Calculated properties

At the RPBE//rev-vdW-DF2 level, NH + O → OH + N, all adsorbed, on Si-terminated HfSi(210) (axes b < c < a) (remark: not checked against measurements) shows a surface reaction energy ΔE, each adsorbate in its own cell of 0.84 eV.